Calculations on the 197Au Mössbauer spectrum of Pd5Au2Zn2 (space group C2/m) with r2SCAN yield a quadrupolar splitting for Au of -1.07 mm/s, a principal EFG component Vzz at the Au site of -8.86 ×10²¹ V/m² and a gold electric field gradient (EFG) asymmetry parameter of 0.93. With r2SCAN, we obtain for the 193Ir Mössbauer resonance in RhIrZn4Si2 (space group P-6m2, hexagonal) a quadrupolar splitting for Ir of -0.14 mm/s, a principal EFG component Vzz at the Ir site of -0.93 ×10²¹ V/m² and an iridium electric field gradient (EFG) asymmetry parameter of 0.00. With r2SCAN, we obtain for the 197Au Mössbauer resonance in ThAu2Si2 (space group I4/mmm, tetragonal) a quadrupolar splitting for Au of -1.54 mm/s, a principal EFG component Vzz at the Au site of -14.5 ×10²¹ V/m² and a gold electric field gradient (EFG) asymmetry parameter of 0.00. With r2SCAN, we obtain for the 197Au Mössbauer resonance in SrAu2In2 (space group I4/mmm, tetragonal) a quadrupolar splitting for Au of -1.20 mm/s, a principal EFG component Vzz at the Au site of -11.3 ×10²¹ V/m² and a gold electric field gradient (EFG) asymmetry parameter of 0.00. Calculations on the 119Sn Mössbauer resonance in Pb3SnSe4 (space group P4/mmm, tetragonal) with r2SCAN+rVV10 yield a quadrupolar splitting for Sn of 0.03 mm/s and a principal EFG component Vzz at the Sn site of -0.31 ×10²¹ V/m². With r2SCAN, we obtain for the 193Ir Mössbauer resonance in Y2Ir2In (space group C2/c, monoclinic) a quadrupolar splitting for Ir of -3.05 mm/s, a principal EFG component Vzz at the Ir site of -18.2 ×10²¹ V/m² and an iridium electric field gradient (EFG) asymmetry parameter of 0.75. With r2SCAN, we obtain for the 193Ir Mössbauer resonance in TaFeIrPt (space group Pmmm, orthorhombic) a quadrupolar splitting for Ir of 0.69 mm/s, a principal EFG component Vzz at the Ir site of 3.96 ×10²¹ V/m² and an iridium electric field gradient (EFG) asymmetry parameter of 0.94. With r2SCAN+rVV10, we obtain for the 197Au Mössbauer spectrum of KAuI6 (space group P-1) a quadrupolar splitting for Au of 1.47 mm/s, a principal EFG component Vzz at the Au site of 13.4 ×10²¹ V/m² and a gold electric field gradient (EFG) asymmetry parameter of 0.49.